{"formula": "trigonal ordered In0.25Al0.75As", "sg": "P3m1", "case": "neutral vacant arsenic site (Va(As)) (site 2 of 4), 32-site supercell", "xc": "hybrid DFT (HSE06)", "remark": "doubtful", "net spin magnetic moment per cell [μB]": 0.500, "largest local spin magnetic moment μ_spin [μB]": 0.036}
{"formula": "monoclinic Pt2Sn2S5Se3", "sg": "Pm", "case": "phosphorus at the sulfur position (P(S)) (site 2 of 5), 1-in-10 replacement", "xc": "r²SCAN+D3(BJ)", "net spin magnetic moment per cell [μB]": 1, "largest local spin magnetic moment μ_spin [μB]": 0.324}
{"formula": "orthorhombic LaSF (lanthanum sulfofluoride)", "sg": "Pnma", "case": "oxygen at the fluorine position (O(F)), 1-in-8 replacement", "xc": "PBEsol+SOC", "net spin magnetic moment per cell [μB]": 0.997, "largest local spin magnetic moment μ_spin [μB]": 0.316, "max. abs. orbital moment on a single atom [μB]": 0.003}
{"formula": "rhombohedral Al5Ga2Sb7", "sg": "R3m", "case": "lead at the aluminum position (Pb(Al)) (site 3 of 5), 6.67% Pb doping", "xc": "DFT-PBEsol", "remark": "doubtful", "net spin magnetic moment per cell [μB]": 0.364, "largest local spin magnetic moment μ_spin [μB]": 0.035}